r2SCAN+rVV10 gives W-substitutional Ni in freestanding ML 2H-WSe2 a most stable charge with Fermi level in mid gap of 0.00 e.
DFT-HSE06 gives S-substitutional Ga in freestanding ML 2H-WS2 a most stable charge with Fermi level in mid gap of 0.00 e, a highest stable charge of 1 e and a lowest stable charge of -1 e.